[HSE06] V_O defect in the interface region of Al2SiO5 on GaN(0001), GaN(000-1) N-face/amorphous Al2SiO5, interface 2, 3.7 Å into the Al2SiO5, site with 1 Al + 1 Si nearest neighbours (remark: one site in one model; includes a wider rearrangement of the stack; not converged with the cell's size; a lower structure may be missing; this method missed its lab check): defect transition level (+2/0) above EV of GaN = 3.19 eV, depth of the (+2/0) level below the GaN conduction band minimum = 0.02 eV, (+2/0) charge transition level above the a-Al2SiO5 VBM = 4.08 eV, CTL (+2/0) depth below the a-Al2SiO5 CBM = 1.63 eV
[TASK] V_N defect in the interface region of HfO2 on GaN(0001), Ga-face GaN(0001)/HfO2, interface no. 1, 1.5 Å on the GaN side (remark: one site in one model; a metastable level in HSE06; the same calculation in HSE06 missed its lab check): defect transition level (0/-1) above EV of GaN = 2.18 eV
[TASK] interstitial H atom near the interface of Si3N4 with GaN(1-100), 3.4 Å from interface 2 in a-Si3N4, bonded to 1 N for q = +1 and to 1 Si for q = -1 (remark: one site in one model; one charge is only metastable; the H stays a proton, with its electrons on the stack's own atoms; not converged with the cell's size; the same calculation in HSE06 missed its lab check): defect transition level (+1/0) above EV of GaN = 4.34 eV
[HSE06] V_N defect in the interface region of SiO2 on GaN(1-100), in GaN, 1.7 Å from interface 1, bonded to 4 Ga atoms (remark: one site in one model; the defect moves or rebonds away from this site; includes a wider rearrangement of the stack; its rebonding leaves an atom further out short of a bond; this method missed its lab check): defect transition level (+3/+2) above EV of GaN = 0.04 eV, depth of the (+3/+2) level below the GaN conduction band minimum = 3.17 eV, (+3/+2) charge transition level above the a-SiO2 VBM = 0.93 eV, CTL (+3/+2) depth below the a-SiO2 CBM = 6.54 eV
[TASK] V_Ga near the interface of pseudomorphic Al0.25Ga0.75N on GaN(0001), 4.2 Å into the Al0.25Ga0.75N from interface 1, the Ga face, (0001), of GaN against Al0.25Ga0.75N (remark: one site in one model; one charge is only metastable; the defect moves or rebonds away from this site; the same calculation in HSE06 missed its lab check): defect transition level (+4/+3) above EV of GaN = -0.47 eV